Pt2PdSb2 (R-3m) by PBEsol+DMFT -> maximum dynamically screened moment of a d shell in the paramagnetic state 0.000 Bohr magnetons, largest instantaneous d-shell magnetic moment 0.709 Bohr magnetons, quasiparticle mass renormalization 1.007
HfSn3O8 (P-4m2) by r²SCAN -> lowest optical phonon frequency at Γ (imaginary shown as negative) 46.33 cm^-1, one-third of the trace of the high-frequency dielectric tensor 3.788, directionally averaged long-wavelength refractive index 1.946, birefringence n_∥ − n_⊥ relative to the optic axis 0.025